Simulation summary

compound & symmetry & functional & phonon free energy at 50 K [meV per atom] & phonon free energy at 100 K [meV per atom] & phonon free energy at 200 K [meV per atom] & phonon free energy at 298 K [meV per atom] & phonon free energy at 600 K [meV per atom] & phonon free energy at 1000 K [meV per atom] \\
\hline
Nb2BaO6 & C2/m & r2SCAN meta-GGA & 65 & 62 & 51 & 32 & -63 & -244 \\
AlCuP2Se6 & R3 & r2SCAN+rVV10 & 36 & 32 & 12 & -18 & -150 & -385 \\
PtRb2C2 & P-3m1 & r2SCAN meta-GGA & 55 & 49 & 25 & -8 & -148 & -389 \\
Co2CaF6 & P-31m & r2SCAN+U & 48 & 46 & 34 & 14 & -90 & -285 \\
ScCuS2 & Pnma & r2SCAN meta-GGA & 38 & 35 & 19 & -7 & -128 & -348 \\
FeCuLa2O6 & R-3 & r2SCAN+U & 56 & 54 & 43 & 24 & -73 & -257 \\
wurtzite AlN & - & r2SCAN meta-GGA & 99 & 99 & 96 & 88 & 36 & -85 \\
EuCsBr3 & Pnma & r2SCAN+rVV10 & 11 & -1 & -40 & -91 & -292 & -619 \\
PtSe2O5 & C2/c & r2SCAN+rVV10 & 68 & 65 & 54 & 35 & -58 & -236 \\
Be5Pd & F-43m & r2SCAN meta-GGA & 83 & 82 & 78 & 67 & 1 & -140 \\
SrCaMgAs2 & Cmc21 & r2SCAN+rVV10 & 30 & 26 & 6 & -25 & -162 & -404 \\
LaCo2B2 & I4/mmm & r2SCAN meta-GGA & 62 & 60 & 50 & 32 & -61 & -239 \\
Mg4NF5 & C2/m & r2SCAN meta-GGA & 61 & 60 & 52 & 36 & -49 & -219 \\
Au2SrSi2 & I4/mmm & r2SCAN meta-GGA & 27 & 21 & -3 & -39 & -190 & -450 \\
Cu3Au-type Rh3Hf & - & r2SCAN meta-GGA & 28 & 24 & 5 & -25 & -162 & -403 \\
AlNaSi3O8 & P-1 & r2SCAN meta-GGA & 95 & 94 & 86 & 73 & 1 & -144 \\
La4RhO7 & C2/m & r2SCAN meta-GGA & 49 & 46 & 33 & 11 & -96 & -295 \\
Au7P10I & P-31m & r2SCAN meta-GGA & 40 & 35 & 14 & -16 & -150 & -385 \\
MgCaSe2 & P4/mmm & r2SCAN meta-GGA & 27 & 23 & 1 & -31 & -174 & -424 \\
Ca3FeRhO6 & R-3c & r2SCAN+U & 60 & 59 & 50 & 33 & -56 & -230 \\
ε-FeO2H & Pmn2_1 & r2SCAN+U & 130 & 130 & 125 & 114 & 53 & -77 \\
Zn2Ge2AsP3 & C2 & r2SCAN meta-GGA & 42 & 39 & 25 & 0.0 & -115 & -326 \\
InSc3N2 & P6_3/mmc & r2SCAN meta-GGA & 56 & 55 & 45 & 26 & -68 & -249 \\
SnCa4S5 & I4 & r2SCAN meta-GGA & 33 & 30 & 14 & -14 & -140 & -367 \\